AlAuCd2Se4 (I-42m), with the lattice vectors of AgCd2AlSe4 by PBEsol (remark: doubtful: the gap is so narrow that the bands may be crossed or inverted) => calculated band gap 0.1 eV
BiInS6Sb2 (Cm) by HSE06+D3(BJ) => calculated band gap 1.4 eV
NiO8Re2 (P-3m1), biaxially strained by +1% in the (0001) plane by rVV10 => calculated band gap 1.7 eV
Ba2BeAs2 (Cmc21) by HSEsol => calculated band gap 0.0 eV